Computed values

Calculations on TeAs2 [P-3m1] (at a pressure of 0.5 GPa) with r²SCAN+D4 yield a volume of 24.6 Å³/atom.
With DFT (PBEsol), we obtain for Rh3NiGa2 intermetallic [P-3m1] a volume of 13.0 Å³/atom.
With MACE-MPA-0 (machine-learned potential), we obtain for Ta7Mo intermetallic [Pmmm] a volume of 17.9 Å³/atom.
With r2SCAN meta-GGA, we obtain for W6InSn intermetallic [Pm-3] a volume of 16.7 Å³/atom.